Calculated properties

Q: What does RPBE//rev-vdW-DF2 give for the reaction HCl* → Cl* + H* on Rh(111) precovered with 6.0 N per nm² (1.01 nm² cell) (remark: the layer has a lower arrangement that the search missed; the layer rearranges into a lower form than its reference; any barrier to entering the layer is left out)?
A: The transition-state energy referenced to the vapour-phase reactant is 0.07 eV.

Task: estimate the RPBE//rev-vdW-DF2 result for HCHO* dissociation to HCO* and H* on Ir(111) with 1.9 preadsorbed methylcyclopentadienyl groups per nm² (1.61 nm² cell) (remark: any barrier to entering the layer is left out; the saddle is mainly another motion than the bond's breaking).
Answer: transition-state energy referenced to the vapour-phase reactant 0.03 eV

Q: What does optB88-vdW//rev-vdW-DF2 give for the reaction HCl* → Cl* + H* on Al-terminated θ-CuAl2(001) precovered with 9.6 Cl per nm² (1.46 nm² cell) (remark: the same calculation in rev-vdW-DF2 missed its lab check on clean surfaces' barriers; the layer has a lower arrangement that the search missed; the surface itself rearranges; may include a further rebuilding of the surface; any barrier to entering the layer is left out)?
A: The transition-state energy referenced to the vapour-phase reactant is 0.12 eV.

Task: estimate the optB88-vdW//rev-vdW-DF2 result for the surface reaction *HBr → *Br + *H on the Mo(110) surface already carrying 3.6 bromine atoms per nm² (1.12 nm² cell) (remark: the same calculation in rev-vdW-DF2 missed its lab check on clean surfaces' barriers; any barrier to entering the layer is left out; the saddle is mainly another motion than the bond's breaking).
Answer: transition-state energy referenced to the vapour-phase reactant -0.51 eV

Task: estimate the optB88-vdW//rev-vdW-DF2 result for the reaction Si3H8* → SiH3SiH2* + SiH3* on Si-terminated tetragonal MoSi2(112) precovered with 12.1 O per nm² (1.24 nm² cell) (remark: the same calculation in rev-vdW-DF2 missed its lab check on clean surfaces' barriers; the layer has a lower arrangement that the search missed; the surface itself rearranges; may include a further rebuilding of the surface; a lower path, on which other bonds change too, may exist; only an estimate, as no saddle converged).
Answer: transition-state energy referenced to the vapour-phase reactant 0.32 eV

Q: What does RPBE//rev-vdW-DF2 give for the reaction Ru(cymene)(chd)* → Ru(cymene)* + chd* on Ru(0001) precovered with 5.0 H per nm² (1.59 nm² cell, chd: 1,3-cyclohexadiene, cymene: p-cymene) (remark: the search may have missed a lower arrangement of the layer; the path may rise further; any barrier to entering the layer is left out; only an estimate, as no saddle converged)?
A: The transition-state energy referenced to the vapour-phase reactant is 2.21 eV.

Q: What does rev-vdW-DF2 give for the surface reaction SiI3N(C(CH3)(NCH(CH3)2))(CH(CH3)2)(ads) → SiI2N(C(CH3)(NCH(CH3)2))(CH(CH3)2)(ads) + I(ads) on NiSi2(111) (Si termination) (remark: this method missed its lab check; the barrier may be too low, as DFT didn't follow the whole path)?
A: The transition-state energy referenced to the vapour-phase reactant is -0.06 eV.

Task: estimate the RPBE//rev-vdW-DF2 result for the CoH(PF3)4* fragmentation step giving CoH(PF3)3* + PF3* on a CoSi(100) slab with an Co/Si mixed termination (remark: only an estimate, as no saddle converged).
Answer: transition-state energy referenced to the vapour-phase reactant 1.58 eV

Task: estimate the rev-vdW-DF2 result for the reaction HCl* → Cl* + H* on Si-terminated C54-TiSi2(111) precovered with 7.3 Cl per nm² (1.36 nm² cell) (remark: this method missed its lab check on clean surfaces' barriers; the layer has a lower arrangement that the search missed; the surface itself rearranges; counts from the reactant's rearranged layer; the top may be too high, as its layer is in a higher form than the reactant's; may include a further rebuilding of the surface).
Answer: transition-state energy referenced to the vapour-phase reactant 0.02 eV and ΔΔE_TS (covered − clean, each vs. gas phase) 0.16 eV